Simulation summary

* trisilicon tetranitride, N recoil, β-Si$_{3}$N$_{4}$ type, PKA site: off 3-fold axes, CN = 3 (Si), cell: 182 atoms, 0 K, recoil angle to [0001] ≈ 3°, to a PKA→neighbor bond vector = 34°, impact parameter b = 0.1 Å for N at 2.9 Å along the recoil direction: r2SCAN molecular dynamics farthest excursion of the struck atom (after a recoil of 11.9 eV) 1.14 Å, farthest excursion of the struck atom (after a recoil of 14.3 eV) 1.36 Å, farthest excursion of the struck atom (after a recoil of 17.2 eV) 1.64 Å, farthest excursion of the struck atom (after a recoil of 18.8 eV) 1.80 Å, farthest excursion of the struck atom (after a recoil of 20.6 eV) 1.97 Å, farthest excursion of the struck atom (after a recoil of 24.8 eV) 2.33 Å
* hexagonal gallium(III) nitride (P6$_{3}$mc), Ga recoil, wurtzite phase, PKA bonded to 4 N, 192 atoms, T = 0 K, launched ~3° off the direction opposite one of its bonds, 67° off the vector to a bonded neighbor and 72° off the c-axis, aimed to miss the Ga atom 4.3 Å ahead by 1.3 Å: r2SCAN molecular dynamics farthest excursion of the struck atom (after a recoil of 11.9 eV) 2.18 Å, farthest excursion of the struck atom (after a recoil of 14.3 eV) 2.43 Å, farthest excursion of the struck atom (after a recoil of 17.2 eV) 2.71 Å, farthest excursion of the struck atom (after a recoil of 20.6 eV) 3.00 Å, farthest excursion of the struck atom (after a recoil of 22.6 eV) 3.17 Å, farthest excursion of the struck atom (after a recoil of 24.8 eV) 4.19 Å
* cubic elemental silicon (Fd$\bar{3}$m), Si recoil, PKA coordinated by 4 Si, 144-atom supercell, 0 K, recoil direction [0.29 0 -1], 44° from the direction to a bonded neighbor, impact parameter 1.4 Å with the Si atom 4.3 Å ahead: r2SCAN molecular dynamics farthest excursion of the struck atom (after a recoil of 22.6 eV) 3.56 Å, farthest excursion of the struck atom (after a recoil of 24.8 eV) 4.63 Å
* GaAs (F-43m), recoiling As atom, bonded to 4 Ga, 144-atom cell at 0 K, kicked along [1 0.08 0.09], 55° from pointing at a bonded neighbour, on a line that passes 1.5 Å from the Ga atom 4.5 Å ahead: r2SCAN molecular dynamics farthest excursion of the struck atom (after a recoil of 6.91 eV) 1.63 Å, farthest excursion of the struck atom (after a recoil of 8.29 eV) 1.97 Å, farthest excursion of the struck atom (after a recoil of 9.95 eV) 2.49 Å, farthest excursion of the struck atom (after a recoil of 11.9 eV) 2.96 Å, farthest excursion of the struck atom (after a recoil of 13.1 eV) 3.16 Å, farthest excursion of the struck atom (after a recoil of 14.3 eV) 5.21 Å
* cubic carbon (Fd$\bar{3}$m), C recoil, 184-atom cell, T = 0 K, struck atom bound to 4 C atoms, initial momentum tilted about 3° from [110] and 37° from the direction of a bonding partner, C atom 2.5 Å forward along the recoil axis at a lateral offset of 0.1 Å: r2SCAN molecular dynamics farthest excursion of the struck atom (after a recoil of 11.9 eV) 0.84 Å, farthest excursion of the struck atom (after a recoil of 17.2 eV) 1.13 Å, farthest excursion of the struck atom (after a recoil of 20.6 eV) 1.32 Å, farthest excursion of the struck atom (after a recoil of 24.8 eV) 1.52 Å, farthest excursion of the struck atom (after a recoil of 29.7 eV) 1.74 Å, farthest excursion of the struck atom (after a recoil of 35.7 eV) 2.58 Å
* SiC (P63mc), recoiling C atom, 4H polytype, on one of the polytype's inequivalent sites, bonded to 4 Si, 192-atom cell at 0 K, kicked along [-0.03 -0.97 1 0.8], 57° from pointing at a bonded neighbour, on a line that passes 1.6 Å from the Si atom 4.1 Å ahead: r2SCAN molecular dynamics farthest excursion of the struck atom (after a recoil of 11.9 eV) 1.60 Å, farthest excursion of the struck atom (after a recoil of 14.3 eV) 1.90 Å, farthest excursion of the struck atom (after a recoil of 17.2 eV) 2.50 Å, farthest excursion of the struck atom (after a recoil of 20.6 eV) 3.27 Å, farthest excursion of the struck atom (after a recoil of 22.6 eV) 4.37 Å, farthest excursion of the struck atom (after a recoil of 24.8 eV) 5.16 Å
* SiGe (F-43m), recoiling Ge atom, bonded to 4 Si, 144-atom cell at 0 K, kicked about 3° off [110], 33° from pointing at a bonded neighbour, on a line that passes 0.2 Å from the Ge atom 3.9 Å ahead: r2SCAN molecular dynamics farthest excursion of the struck atom (after a recoil of 20.6 eV) 3.40 Å, farthest excursion of the struck atom (after a recoil of 24.8 eV) 5.06 Å, farthest excursion of the struck atom (after a recoil of 27.1 eV) 4.91 Å, farthest excursion of the struck atom (after a recoil of 29.7 eV) 4.89 Å